[PBEsol at r2SCAN's lattice] gallium arsenide, (Be(Ga) + As(Ga)) complex, charge -1, Cs symmetry, local vibrational mode: the 2nd highest of 3: harmonic wavenumber (64-site cell, one k-point) = 499 cm-1
[rev-vdW-DF2] hydroxylated (101) face of α-cristobalite SiO2 with 4.9 OH nm⁻² present as single silanols, band of the Si-O stretch of O bonded to Hf and Si (one mode per cell) at the reacting site after the step O-H* + Hf(OMe)4 → O-Hf(OMe)3* + MeOH, cell area 1.6 nm² (remark: such values missed their lab check in r2SCAN+rVV10; the product may have lower forms): harmonic wavenumber = 1011 cm-1